Calculated properties

Within DFT (r2SCAN), GaMg2LaN (space group Cmcm, #63) is found to have an interband ε2 (0.5 eV) of 12, an interband ε2 (0.75 eV) of 15, an interband ε2 (1 eV) of 15, an interband ε2 (1.25 eV) of 12, an interband ε2 (1.5 eV) of 19 and an interband ε2 (2 eV) of 14.
Within hybrid DFT (HSE06), BiCeSr2O6 (space group P21/c, #14) is found to have a calculated band gap with spin-orbit coupling of 0.00 eV.
Np2YTl3Te6 (space group C2/m, #12) was studied in hybrid DFT (HSE06), where its calculated least direct gap equals 1.71 eV.
UY3Tl3Te8 (space group R-3m, #166) was studied in r2SCAN+rVV10, where its energy above hull equals 31 meV/atom, its cohesive energy equals 4.25 eV/atom, its density equals 6.56 g/cm³ and its formation energy with spin-orbit coupling equals -1.139 eV/atom.
Zr6NiP2 (space group P-62m) was studied in DFT (r2SCAN), where its mean Bader basin volume (Zr) equals 16.8 Å³, its mean Bader basin volume (Ni) equals 20.1 Å³ and its mean Bader basin volume (P) equals 23.5 Å³.
Within DFT (r2SCAN), Nb5Sr2O9 (space group P4/mmm, #123) is found to have a permittivity at 633 nm (ε1) of 3.3 and a permittivity at 633 nm (ε2) of 7.5.
Within r2SCAN+U, MnLi3AsO6 (space group C2, #5) is found to have a volume of 9.1 Å³ per atom.
yttrium hypocarbide (space group Cmcm, #63) was studied in DFT (r2SCAN), where its reflectance (450 nm) equals 33 %, its reflectance (550 nm) equals 36 %, its reflectance (633 nm) equals 39 % and its reflectance (650 nm) equals 39 %.
Within DFT (r2SCAN), In4Y2CaSr (space group R-3m, #166) is found to have a plasma frequency of 4.64 eV, a rms Fermi velocity of 6.96 ×10⁵ m/s, a resistivity times mean free path of 16.6 ×10⁻¹⁶ Ω m², a lowest plasma frequency of 4.62 eV, a highest plasma frequency of 4.64 eV and a resistivity times mean free path along best axis of 16.6 ×10⁻¹⁶ Ω m².
NpNd3Tl3S8 (space group R-3m, #166) was studied in r2SCAN+rVV10 shifted to the HSE06 gap (remark: 4f levels left out), where its calculated onset above band gap equals 0.96 eV, its onset of direct absorption at 10 per μm equals 3.33 eV, its direct absorption at 589 nm equals 0.013 per μm and its efficiency of an ideal solar cell 0.5 μm thick by direct absorption equals 8.4 %.
Rh5Si2B (space group Pbam) was studied in DFT (r2SCAN), where its resistivity times mean free path along worst axis equals 34.8 ×10⁻¹⁶ Ω m².
Within DFT (r2SCAN), Al8Co2Y (space group Pbam, #55) is found to have an energy of formation of -0.43 eV per atom.